When the potassium magnesium tantalum oxide K2MgTa2O7 (R-3m, rhombohedral) is calculated with DFT (r2SCAN), the electron effective mass is 0.65 m_e.

We ran DFT (r2SCAN) on the radium barium sulfide RaBaS2 (R-3m, rhombohedral) and found that its electron effective mass is 0.46 m_e.